DFT results

With DFT (r2SCAN), we obtain for Hf3Ti2Si3 in P63/mcm a mass per unit volume of 8.782 g cm⁻³, a mean nearest-neighbour distance of 2.669 Å, an a-axis length of 7.708 Å, a c of 5.259 Å and a ⟨d⟩ from the Hf site to its 15 NNs of 3.096 Å.

Calculations on Hf1 N2 Zr1 in P-3m1 (P-3m1-ordered, unlike-pair fraction 12%) with DFT (PBE) yield a mass per unit volume of 10.38 g cm⁻³, a mean nearest-neighbour distance of 2.278 Å, an a-axis length of 3.171 Å and a c of 21.88 Å.

With DFT (r2SCAN), we obtain for La5 O9 Sc1 in Cm a mass per unit volume of 6.130 g cm⁻³, a mean nearest-neighbour distance of 2.266 Å, an a-axis length of 13.58 Å, a cell length b of 3.970 Å, a c of 9.276 Å and an angle β between the conventional lattice vectors a and c of 106.9 degrees.

With PBE+D3(BJ), we obtain for Ge1 Se2 in P-3m1 a mass per unit volume of 5.744 g cm⁻³, a mean nearest-neighbour distance of 2.574 Å, an a-axis length of 3.602 Å, a c of 5.933 Å and a ⟨d⟩ from the Ge site to its 6 NNs of 2.574 Å. When Ge1 Se2 (amorphous) is measured, the density is 4.22 g/cm³.